[r2SCAN with a full core hole] a-In–Ga–Zn–O with cation ratio In:Ga:Zn = 4:1:1, O atom (of a hydroxyl; neighbours Zn at 2.12 Å (which has 5 O), In at 2.18 Å (5 O), In at 2.34 Å (6 O); H at 0.987 Å; 0.99 Å from the defect) at interstitial H (charge +1; as a hydroxyl; nearest metals In at 2.5 Å, Zn at 2.5 Å, In at 2.6 Å, In at 2.8 Å and In at 3.0 Å) (remark: such values missed their lab check; a learned potential made the glass): chemical shift of the O K absorption edge onset vs. the same atom with the defect absent = 2.13 eV, E_centroid(with defect) − E_centroid(without defect) for the same atom's O K-edge absorption = 0.62 eV
[DFT-HSE06] polar orthorhombic hafnia in No. 29, F(O)–Si(Hf) center, S = 1/2 center of charge 0 and roughly C1 symmetry, on the O site coordinated by 3 Hf at 2.10 Å on average (remark: this charge is never the stable one; the electron may be partly the host's own): total spin population on the F atoms = 0.04 electrons, total spin population on the Hf atoms = 0.04 electrons, total spin population on the O atoms = 0.32 electrons, total spin population on the Si atoms = 0.60 electrons
[PBEsol ΔSCF on r2SCAN geometries] bixbyite indium(III) oxide, Mo(In)–O(i) center, charge +1, on the In site with 6 O at 2.13 to 2.23 Å, atom: O with 1 Mo at 1.80 Å, 2 In at 2.22 to 2.35 Å and 1 O at 2.32 Å, part of the defect (remark: such values missed their lab check): O 1s core-level binding energy shift from the defect-free crystal = 0.46 eV
[r2SCAN ΔSCF on HSE06 geometries] HfO2/Si(001) interface, O atom (bonded to 1 H at 0.96 Å and 2 Hf at 2.11 to 2.19 Å; bonded to the added H; 2.3 Å into the amorphous HfO2 from the interface) at an O vacancy with added 2 H (charge +2; 1.4 Å into the amorphous HfO2 from the interface) in a stack (remark: atoms' shifts narrowly missed their lab check; one small model of the interface; the passivant doesn't stay bonded at the defect): core-level shift (CLS) of O 1s from its mean binding energy inside the pristine (defect-free) amorphous HfO2 = 2.03 eV
[DD-r2SCAN] cubic yttria in No. 206, Cu(Y), on Y bonded to 6 O at 2.28 Å on average, magnetization 1 μB per cell at charge -1 and 0 μB per cell at charge -2 (remark: it has rearranged away from the named sites; such values missed their lab check): vertical PL energy, conduction band electron captured by the defect at q = -1 = 0.69 eV, vertical optical ionization energy, electron to the conduction band, initial charge state -2 = 4.03 eV
[transition-state theory on ωB97M-V//r2SCAN+rVV10 with a CCSD(T) cluster correction] amorphous SiO2 with 4.1 OH per nm², reaction O-H* + O-SiI3* → (O)2SiI2* + HI (later ligand exchange; following O-H* + SiI4 → O-SiI3* + HI; the grafted Si is bonded to one O of the surface), 1.45 nm² cell (remark: r2SCAN+rVV10 missed its lab check on barriers; one patch of a glass that a learned potential made): log₁₀ of the first-order rate constant for barrier crossing at 100 °C, in s⁻¹ = -6.7, log₁₀ of the first-order rate constant for barrier crossing at 200 °C, in s⁻¹ = -2.8, log₁₀ of the first-order rate constant for barrier crossing at 300 °C, in s⁻¹ = -0.3, log₁₀ of the first-order rate constant for barrier crossing at 400 °C, in s⁻¹ = 1.4
[ωB97M-V//ωB97X-D3(BJ)] gas-phase dissociative electron attachment e⁻ + SnMe3(NiPr2) → SnMe3⁻ + NiPr2 (remark: not checked against measurements): minimum energy thermochemically required for the reaction at 0 K = 1.13 eV
[DD-PBE0 on HSE06 geometries] β-Ga2O3 in C2/m, Rh on Ga's site, charge +2, spin 1, on the Ga site with 6 O at a mean 2.00 Å, about Cs symmetry, nucleus: Rh with 6 O at 1.91 to 2.01 Å, part of the defect and with the most spin: integrated spin magnetization in the atom's Voronoi volume = 1.092 electrons
[PBEsol on HSE06 geometries] monoclinic ZrO2 in P21/c, C on O's site next to La on Zr's site, charge 0, spin 1/2, on the O site with 4 Zr at a mean 2.21 Å, about C1 symmetry, nucleus: La with 6 O at 2.25 to 2.46 Å and 1 C at 2.57 Å, part of the defect, 2.57 Å from the atom with the most spin: integrated spin magnetization in the atom's Voronoi volume = 0.033 electrons
[DFT-r2SCAN] As substituting for Si at the coincidence interface of tetragonal WSi2(110) with Ta-terminated WC-type TaN(0001), one solute atom per 0.71 nm², matched at 4:9 surface cells, rotated by 0.2°, TaN strained by 3.1% and 2.3% (remark: not checked against measurements; an idealized interface, with no sites tried inside the TaN): segregation energy at the most stable site, relative to a substitutional site in bulk WSi2 (negative = favorable segregation) = -0.38 eV
[PW6B95-D3(BJ)//ωB97X-D3(BJ)] the reactant complex of the gas-phase oxidative addition MoHCp(CO)2 + N2H4 → MoH(NH2)2Cp(CO)2, singlet (remark: not checked against measurements): enthalpy change from the free reactants at 298 K = -136.7 kJ/mol
[optB88-vdW//rev-vdW-DF2] surface reaction O2(ads) → 2 O(ads) on Rh(211) with 1.7 preadsorbed EtCp ligands per nm², supercell area of 1.78 nm² (remark: the same calculation in rev-vdW-DF2 missed its lab check on clean surfaces' barriers; it may split as it lands): energy barrier for the surface reaction from the adsorbed initial state = 0.13 eV
[HSE06 on r2SCAN geometries] amorphous Ga-Zn oxide (Ga:Zn = 1:5), Zn atom (bonded to 5 O; 3.42 Å from the defect) at interstitial H (charge +1; as a hydroxyl; nearest metals Zn at 2.5 Å, Zn at 2.5 Å, Zn at 2.6 Å, Zn at 2.8 Å and Zn at 2.9 Å) (remark: such values missed their lab check; a learned potential made the glass; includes a lasting rearrangement of the glass; the sign means little, as η is near 1): ⁶⁷Zn quadrupole coupling constant (C_Q) = -24.9 MHz
[r2SCAN ΔSCF on r2SCAN+rVV10 geometries] pristine copper (111) substrate, C atom (bonded to H, 2 C and La; one of 15 alike) of intact adsorbed LaCp3, at a coverage of 1.14/nm² (remark: not checked against measurements; at best metastable, as a reacted form is lower): core-level C 1s binding-energy shift (relative to C bonded to H, 2 C and La in gaseous LaCp3, after adding the adsorbate-free surface's work function) = -1.29 eV, initial-state part of the C 1s shift (relative to C bonded to H, 2 C and La in gaseous LaCp3, after adding the adsorbate-free surface's work function) = 0.44 eV, final-state (screening) part of the C 1s shift (relative to C bonded to H, 2 C and La in gaseous LaCp3, after adding the adsorbate-free surface's work function) = -1.73 eV
[DFT-r2SCAN] phosphorus diffusion along the (10-13)[1-210] symmetric tilt grain boundary in hexagonal close-packed ruthenium (remark: this method missed its lab check): Q along [1-210] (formation + migration) = 2.81 eV, Q along [30-3-2] (formation + migration) = 4.02 eV, activation energy difference relative to bulk diffusion, along the easiest direction = -0.81 eV, minimum Q_gb plus segregation energy, relative to lattice diffusion = -1.92 eV
[BEEF-vdW on rev-vdW-DF2 geometries] bare rutile GeO2(110), ordered monolayer of the amine C18H39N (R-NH2 → RNH2*, R = octadecyl) (remark: this kind of calculation missed its lab check; sensitive to the slab's thickness; at one density or more, not every molecule is bonded to the surface): packing density with the lowest energy per molecule among 2.8, 3.74 and 4.2 = 2.80 molecules/nm²